formula & symmetry & theory & volume [Å³/atom] \\
\hline
OsSbS & #14 & SevenNet-l3i5 (machine-learned potential) & 19.0 \\